When orthorhombic Au2 P1 Sb1 Si1 [Amm2, orthorhombic] is calculated with DFT-LDA, the density of electronic states g(E) within roughly 0.4 eV on either side of the Fermi level is 0.389 states/eV per atom.